Computed values

crystal  case  functional  q_IAO(Ti) [e]  average IAO charge per H2PO4 ligand [e]  average IAO charge per hydroxide ligand [e]  q_IAO(H2O ligand) [e]  IAO partial charge of the most positively charged hydrogen atom [e]
aqueous-phase [Ti(H2PO4)2(OH)3(H2O)]−  octahedral, singlet, ligand bound by 2 phosphoryl O, protonated at phosphoryl O ×4; ligand, in any protonation state: phosphate  ωB97M-V/SMD//B3LYP-D4 with no outer waters  1.49  -0.72  -0.38  0.08  0.436